DFT results

ωB97M-V/SMD//B3LYP-D4 run on the aqueous cleavage of the Si-O bond of SiF3-OSi(OSiH3)3 (a cluster model of SiO2) by acid hydrolysis with H3O⁺, 3 further explicit waters, etchant at 1 mol/L, associative path (remark: this method missed its lab check; probably too high, as the hydronium must stay beside the bond) finished: complexation free energy at 25 °C (reactant complex minus separated reactants) = 39.4 kJ/mol, ΔG of TS1 for Si-O bond formation at 25 °C with respect to the separate reactants = 57.3 kJ/mol, G(first intermediate, adduct) − G(separated reactants) at 25 °C = 47.6 kJ/mol, free energy of intermediate 2 (an adduct) with respect to the isolated reactants at 25 °C = 57.1 kJ/mol, Gibbs free energy change at 25 °C from the isolated reactants to the third transition state (transfer of hydrogen) = 61.0 kJ/mol, free energy of adduct intermediate IM3 with respect to the isolated reactants at 25 °C = 55.8 kJ/mol
PBE0-D3(BJ)/SMD//B3LYP-D4 run on the aqueous cleavage of the Si-N bond of Si(NH2)F2-N(SiH3)2 (a cluster model of silicon nitride) by water, 3 further explicit waters, in pure water, associative path (remark: this method missed its lab check) finished: complexation free energy at 25 °C (reactant complex minus separated reactants) = 18.5 kJ/mol, ΔG of TS1 for Si-O bond formation at 25 °C with respect to the separate reactants = 35.9 kJ/mol, G(first intermediate, adduct) − G(separated reactants) at 25 °C = 24.6 kJ/mol, ΔG‡ of TS2 (3 H transfers) measured from the separated reactants at 25 °C = 24.2 kJ/mol, free energy of intermediate 2 (an adduct) with respect to the isolated reactants at 25 °C = -19.5 kJ/mol, G_rel of the 3rd TS (Si-O bond-forming step, T = 25 °C, zero at separated reactants) = 0.3 kJ/mol
r²SCAN-D4/SMD//B3LYP-D4 run on the aqueous cleavage of the Si-N bond of Si(NH2)2(OH)-NHSiH3 (a cluster model of silicon nitride) by OH⁻ with N(CH3)4⁺, 3 further explicit waters, etchant at 1 mol/L, its parts already together, associative path (remark: this method missed its lab check) finished: complexation free energy at 25 °C (reactant complex minus separated reactants) = -9.6 kJ/mol, ΔG of TS1 for Si-O bond formation at 25 °C with respect to the separate reactants = 52.6 kJ/mol, G(first intermediate, adduct) − G(separated reactants) at 25 °C = 21.3 kJ/mol, Gibbs free energy of the second transition state (H transfer) relative to the separated reactants at 25 °C = 44.6 kJ/mol, free energy of intermediate 2 (an adduct) with respect to the isolated reactants at 25 °C = 43.6 kJ/mol, G_rel of the 3rd TS (Si-N bond-breaking step, T = 25 °C, zero at isolated reactants) = 45.2 kJ/mol
r²SCAN-D4/SMD//B3LYP-D4 run on the aqueous cleavage of the Si-N bond of Si(NH2)2F-NHSiH3 (a cluster model of silicon nitride) by H2F3⁻, 3 further explicit waters, etchant at 1 mol/L, associative path (remark: this method missed its lab check) finished: complexation free energy at 25 °C (reactant complex minus separated reactants) = 3.0 kJ/mol, ΔG of TS1 for Si-F bond formation at 25 °C with respect to the separate reactants = 24.7 kJ/mol, G(first intermediate, adduct) − G(separated reactants) at 25 °C = -46.9 kJ/mol, Gibbs free energy of the second transition state (H transfer) relative to the separated reactants at 25 °C = -39.4 kJ/mol, free energy of intermediate 2 (an adduct) with respect to the isolated reactants at 25 °C = -53.5 kJ/mol, G_rel of the 3rd TS (Si-O bond-forming step, T = 25 °C, zero at separated reactants) = -25.5 kJ/mol
LC-ωPBE-D3(BJ)/SMD//B3LYP-D4 run on cleavage of the Si–Si bond in the Si cluster model Si(SiH3)F2-SiH3 by HCl in water, 3 more waters included explicitly, 1 mol dm⁻³ etchant with its components already associated, proceeds associatively (remark: this method missed its lab check) finished: complexation free energy at 25 °C (reactant complex minus separated reactants) = 12.9 kJ/mol, free energy of the adduct intermediate relative to the isolated reactants at 25 °C = 24.4 kJ/mol, G_rel of TS2 (Si–Si scission + 2 H transfers, 25 °C, zero at isolated reactants) = 125.2 kJ/mol, Gibbs energy ΔG of the post-reactive complex relative to the reactants at infinite separation (25 °C) = -62.2 kJ/mol
ωB97M-V/SMD//B3LYP-D4 run on the aqueous cleavage of the Zn-O bond of Zn(OH)(H2O)2-OIn(OH)2(H2O) (a cluster model of an oxide of In, Ga, Zn or Sn, such as IGZO or ITO) by acid hydrolysis with H3O⁺, 3 further explicit waters, etchant at 1 mol/L, hydrolysis (remark: this method missed its lab check; includes the metal's uptake of water; the metal may hold too few waters; forms with a further bridge, which can be much lower, were left out) finished: complexation free energy at 25 °C (reactant complex minus separated reactants) = -57.8 kJ/mol, Gibbs free energy of activation for Zn–O bond cleavage at 25 °C relative to the separated reactants = -25.9 kJ/mol, Gibbs energy ΔG of the post-reactive complex relative to the reactants at infinite separation (25 °C) = -37.8 kJ/mol
LC-ωPBE-D3(BJ)/SMD//B3LYP-D4 run on Si–H bond cleavage in SiH2(SiH3)-H (Si cluster model) by H2O in aqueous solution, pure water, 3 explicit water molecules added, direct reaction, no adduct formed (remark: this method missed its lab check) finished: complexation free energy at 25 °C (reactant complex minus separated reactants) = 18.7 kJ/mol, Gibbs free energy of activation for Si–O bond formation, Si–H bond cleavage and 4 H transfers at 25 °C relative to the separated reactants = 127.1 kJ/mol, Gibbs energy ΔG of the post-reactive complex relative to the reactants at infinite separation (25 °C) = -30.6 kJ/mol
PBE0-D3(BJ)/SMD//B3LYP-D4 run on aqueous-phase Si–H bond breaking induced by OH⁻ in the Si(GeH3)2(OH)–H cluster representing SiGe, 3 added explicit waters, c(etchant) = 1 mol/L, along the associative path (remark: this method missed its lab check) finished: complexation free energy at 25 °C (reactant complex minus separated reactants) = -16.5 kJ/mol, Gibbs free energy of the first transition state (Si-O bond formation and 2 H transfers) relative to the separated reactants at 25 °C = 46.4 kJ/mol, G(first intermediate, adduct) − G(separated reactants) at 25 °C = 9.1 kJ/mol, Gibbs free energy of TS2 (Si–H bond cleavage) relative to the separated reactants at 25 °C = 43.2 kJ/mol, Gibbs free energy change at 25 °C from the separated reactants to the second intermediate, with the bond broken and a new group bonded to the central atom = 23.8 kJ/mol, Gibbs energy ΔG of the post-reactive complex relative to the reactants at infinite separation (25 °C) = -75.6 kJ/mol
ωB97M-V/C-PCM//B3LYP-D4 run on aqueous-phase Ga–O bond scission via O-attack of NH2OH on the Ga2O3 model cluster Ga(OH)2(H2O)-OGa(OH)2(H2O), microsolvated by 3 extra waters, 1 mol/L etchant, metal binds the entering ligand first (remark: this method missed its lab check; includes the metal's uptake of water; the metal may hold too few waters; forms with a further bridge, which can be much lower, were left out) finished: complexation free energy at 25 °C (reactant complex minus separated reactants) = -28.9 kJ/mol, relative Gibbs energy of TS1 (Ga-O bond forming and H transfer, 25 °C, separated reactants taken as zero) = 13.0 kJ/mol, G_rel of the 1st intermediate (intact bond, new metal-bound group other than H2O, T = 25 °C, referenced to separated reactants) = 2.0 kJ/mol, ΔG‡ of TS2 (2 H transfers) measured from the separated reactants at 25 °C = 15.1 kJ/mol, ΔG of the second intermediate vs. separated reactants (bond intact, new ligand other than H2O on the metal, 25 °C) = -23.7 kJ/mol, G_rel of the 3rd TS (Ga-O bond-breaking step, T = 25 °C, zero at isolated reactants) = 3.3 kJ/mol
PBE0-D3(BJ)/SMD//B3LYP-D4 run on the aqueous cleavage of the Si-O bond of SiF3-OGe(OH)3 (a cluster model of SiGe's oxide) by HF with H3O⁺, 3 further explicit waters, etchant at 1 mol/L, its parts already together, associative path (remark: this method missed its lab check) finished: complexation free energy at 25 °C (reactant complex minus separated reactants) = 18.6 kJ/mol, relative Gibbs energy of TS1 (Si-F bond forming and H transfer, 25 °C, separated reactants taken as zero) = 38.7 kJ/mol, G(first intermediate, adduct) − G(separated reactants) at 25 °C = 14.8 kJ/mol, Gibbs energy at 25 °C of the second transition state, where the silicon–oxygen bond forms, referenced to infinitely separated reactants = 39.4 kJ/mol, free energy of intermediate 2 (an adduct) with respect to the isolated reactants at 25 °C = 39.8 kJ/mol, free energy of adduct intermediate IM3 with respect to the isolated reactants at 25 °C = 27.0 kJ/mol
r²SCAN-D4/SMD//B3LYP-D4 run on the aqueous cleavage of the Si-N bond of Si(NH2)3-NHSi(NH2)3 (a cluster model of silicon nitride) by F⁻, 3 further explicit waters, etchant at 1 mol/L, associative path (remark: this method missed its lab check) finished: complexation free energy at 25 °C (reactant complex minus separated reactants) = 19.0 kJ/mol, ΔG of TS1 for Si-F bond formation at 25 °C with respect to the separate reactants = 61.6 kJ/mol, G(first intermediate, adduct) − G(separated reactants) at 25 °C = 38.9 kJ/mol, Gibbs free energy of the second transition state (H transfer) relative to the separated reactants at 25 °C = 59.2 kJ/mol, free energy of intermediate 2 (an adduct) with respect to the isolated reactants at 25 °C = 53.2 kJ/mol, G_rel of the 3rd TS (Si-N bond-breaking step, T = 25 °C, zero at isolated reactants) = 62.5 kJ/mol
ωB97M-V/SMD//B3LYP-D4 run on the aqueous cleavage of the Si-N bond of Si(NHSiH3)3-NH2 (a cluster model of silicon nitride) by HF2⁻, 3 further explicit waters, etchant at 1 mol/L, associative path (remark: this method missed its lab check) finished: complexation free energy at 25 °C (reactant complex minus separated reactants) = 18.0 kJ/mol, ΔG of TS1 for Si-F bond formation at 25 °C with respect to the separate reactants = 34.3 kJ/mol, free energy of the adduct intermediate relative to the isolated reactants at 25 °C = -34.6 kJ/mol, Gibbs free energy of TS2 (Si–N bond cleavage) relative to the separated reactants at 25 °C = -8.4 kJ/mol, Gibbs energy ΔG of the post-reactive complex relative to the reactants at infinite separation (25 °C) = -54.4 kJ/mol